Simulation summary

Task: estimate the hybrid DFT (HSE06) result for interstitial Ru in PbZrO3 in Pbam (remark: a lower state may be missing; this method missed its lab check on levels).
Answer: FWHM at room temperature of the luminescence from hole capture by a centre of charge +1 0.50 eV

Q: What does RPBE on r2SCAN geometries give for a Be substitutional on Ti (Be_Ti) in Ti2CN in No. 141 (ordered alloy) (remark: not checked against measurements)?
A: The Be impurity formation energy, referenced to bulk Be and bulk Ti is 3.43 eV.

Q: What does transition-state theory on r2SCAN+rVV10 give for a single Ni adatom at a close-packed step on the Ag(100) surface (remark: this method missed its lab check on barriers; the adatom is metastable, as it's lower once it enters or rearranges the surface; functionals disagree on its spin)?
A: The k_terrace per path for hopping (T = 25 °C) is 7.4 s⁻¹, the k_terrace per path for hopping (T = 100 °C) is 1700 s⁻¹, the k_terrace per path for hopping (T = 250 °C) is 830000 s⁻¹ and the k_terrace per path for hopping (T = 400 °C) is 2.6e+07 s⁻¹.

Task: estimate the rev-vdW-DF2 result for gaseous InC10H21N2, the monomer of In2(C8H15N2)2(Me)4 (C8H15N2 has SMILES CC(C)(C)N=C1CCC[N-]1) (corresponding to a hypothetical crystal of space group P21/c with a primitive cell of 4 formula units, packed as in the Al analogue).
Answer: dipole moment 1.78 D

Q: What does HSE06-D3(BJ) give for the band of the torsion of OH bonded to Si (one mode per cell) at the reacting site before the step O-HfBr3* + NH3 → O-HfBr2(NH2)* + HBr (earlier: HfBr4 binds at O-H and loses Br as HBr) on α-cristobalite SiO2(101) surface with 4.9 single silanol groups per nm² (A_cell = 1.6 nm²) (remark: not checked against measurements)?
A: The infrared band strength per cell for out-of-plane polarisation is 0.5 km/mol.

Task: estimate the LAK on r2SCAN geometries result for an O atom (neighbours In at 2.16 Å (which has 6 O), In at 2.20 Å (4 O), In at 2.30 Å (6 O), In at 2.32 Å (6 O); 3.62 Å from the defect) at an O vacancy holding one H (charge 0; as H on metal; the missing O was bonded to 3 In and 1 Zn; nearest metals In at 2.0 Å, In at 2.1 Å, In at 2.4 Å, Zn at 2.5 Å and Zn at 3.5 Å) in amorphous 2:1:1 indium-gallium-zinc oxide (remark: a learned potential made the glass; it may ionize in a larger cell; this form is never the stable one in HSE06).
Answer: s-orbital spin population in the atom's PAW sphere 0.008 electrons and n_p↑ − n_p↓ within the atomic PAW sphere 0.057 electrons

Task: estimate the HSE06 ΔSCF on r2SCAN geometries result for an O atom (neighbours Zn at 2.02 Å (which has 5 O), In at 2.17 Å (5 O), In at 2.18 Å (5 O), Zn at 2.29 Å (4 O); 2.66 Å from the defect) at an O vacancy (charge 0; the missing O was bonded to 2 In and 2 Zn; nearest metals In at 1.7 Å, In at 2.0 Å, Zn at 2.1 Å, Zn at 2.5 Å and In at 3.6 Å) in amorphous In-Zn-O with In:Zn = 1:1 (remark: not checked against measurements; a learned potential made the glass).
Answer: O 1s XPS binding energy shift vs. the mean over O atoms in the defect-free film -0.06 eV

Q: What does HSE06 on r2SCAN geometries give for BAs in F-43m (in compression along [111], other stresses relaxed) (remark: not checked against measurements)?
A: The ideal strength in compression (estimated at the strain where the r2SCAN stress peaks) is 98.5 GPa.

Task: estimate the DD-PBE0 result for migration of O vacancies along the (100) twin boundary in the monoclinic phase of ZrO2 (net charge 0 e) (remark: the same calculation in r2SCAN missed its lab check; a carrier is delocalized, so it depends on the cell's size; not relaxed in its magnetic state).
Answer: migration barrier along the easiest direction, referenced to bulk -0.15 eV and migration barrier in the easiest direction minus the bulk's, plus the segregation energy -0.12 eV

Task: estimate the HSE06 ΔSCF on r2SCAN+rVV10 geometries result for a C atom (bonded to 3 H and C) of intact adsorbed EtSH on pristine In0.5Ga0.5As(110) (coverage = 0.69/nm2) (remark: not checked against measurements; the alloy is an ordered stand-in).
Answer: C 1s core-level shift vs. C bonded to 3 H and C in gaseous EtSH -0.71 eV

Task: estimate the hybrid DFT (HSE06) result for In-on-Hf substitutional defect near the amorphous HfO2/amorphous InGaZn4O7 heterointerface (a-HfO2 side, 1.1 Å from interface 2, site with 6 O nearest neighbors) (remark: one site in one model; a metastable level; involves a charge at which the stack's own anions bond to each other; this method missed its lab check).
Answer: ε(+1/0) − E_VBM, a-InGaZn4O7 1.69 eV, E_CBM(a-InGaZn4O7) − ε(+1/0) 0.78 eV, ε(+1/0) − E_VBM, a-HfO2 1.68 eV and E_CBM(a-HfO2) − ε(+1/0) 3.88 eV

Q: What does r2SCAN+rVV10//rev-vdW-DF2 give for the reaction Mo(CH2CHCH2)Cp(CO)2* + H* → Mo(CH2CHCH2)(CO)2* + CpH* on Mo(111) (remark: the same calculation in rev-vdW-DF2 missed its lab check; the path may rise further; the barrier may be far too high, as the path may not begin at the reactant's lowest pose; only an estimate, as no saddle converged)?
A: The E_act vs. separately adsorbed reactants is 1.90 eV.